Simulation summary

| compound | space group | system | theory | result |
|---|---|---|---|---|
| CuCrO4 | P-1, #2 | (010) surface | r²SCAN+rVV10 | H2O adsorption energy with the functional used in this calculation -0.71 eV |
| GaTi2Nb3O13 | P2/m, #10 | (001) surface | r²SCAN | H2O adsorption energy with the functional used in this calculation -0.67 eV |
| LiAlS2 | P-4m2, #115 | (001) surface | r²SCAN+rVV10 | H2O adsorption energy with the functional used in this calculation -1.10 eV |
| La2CoHfO6 | P21/c | (011) surface | r²SCAN | H2O adsorption energy with the functional used in this calculation -0.91 eV |
| HgCrO4 | Cmcm, #63 | (112) surface, slab: large | r²SCAN | H2O adsorption energy with the functional used in this calculation -0.66 eV; NH3 adsorption energy with the functional used in this calculation -1.14 eV; H2O adsorption energy minus NH3 adsorption energy with the DFT functional chosen for this attempt 0.49 eV |